With PET-OMat-S (machine-learned potential), we obtain for PtPd2 intermetallic (No. 63) (on the lattice of PtNi2) (remark: without LO-TO splitting) an ω_max(Γ) of 326 cm^-1.
Calculations on Cu4ZnAl intermetallic (No. 12) (+1.5% biaxial strain in the (100) plane) with DFT (LDA) yield an average DOS within approximately ±0.2 eV of the Fermi level of 0.270 states/eV per atom.
With DFT (LDA), we obtain for BiCa4Te2I (No. 139) (remark: doubtful) a conduction-band effective mass of 0.29 m₀.
With PET-OMat-S (machine-learned potential), we obtain for AlInSbBi (Pmm2) a volume of 35 Å³/atom.
With MACE-MPA-0 (machine-learned potential), we obtain for TaHfAsP (No. 187) a volume of 18 Å³/atom.
Calculations on the potassium barium magnesium phosphide K2BaMgP2 (No. 115) with QSGW yield a calculated min. direct gap of 1.860 eV.
With GFN1-xTB (tight binding), we obtain for Ge5C (No. 156) a volume of 21 Å³/atom.
With PET-OMat-S (machine-learned potential), we obtain for the mercury gallium selenide HgGa2Se2 (No. 166) (remark: doubtful: it relaxed to a cell whose proportions differ from the given one's by over 8%; without LO-TO splitting) an ω_max(Γ) of 294 cm^-1.
With MACE-MPA-0 (machine-learned potential), we obtain for Ta2Se3 (P21/m) a frequency of the lowest Γ-point optical mode (negative values denote imaginary frequencies) of 63.05 cm^-1.
Calculations on ordered Sn0.375Si0.125Ge0.5 (No. 8) (at 2 GPa) with DFT (PBEsol) yield a frequency of the lowest Γ-point optical mode (negative values denote imaginary frequencies) of 24.02 cm^-1.
Calculations on CsKRb2Li4Te4 (I4mm) (+1.5% biaxial strain in the (001) plane) with DFT (r2SCAN) yield a lattice parameter a of 7.115 Å, a length of lattice vector c of 15.83 Å, a theoretical density of 3.651 g/cm^3, a mean nearest-neighbor separation of 3.145 Å, a minimum first-shell distance around Cs of 3.732 Å and a largest Cs–ligand distance in the first coordination shell of 3.794 Å.
Calculations on ordered Mg0.25Hg0.75Se0.25Te0.75 (No. 160) with PET-OMat-S (machine-learned potential) yield a C44 of 11.30 GPa, a Poisson's ratio (Hill) of 0.332, an isotropic aggregate VP of 2.835 km s⁻¹, a polycrystalline transverse sound velocity of 1.422 km s⁻¹ and a Debye temperature derived from elastic moduli of 145.5 K.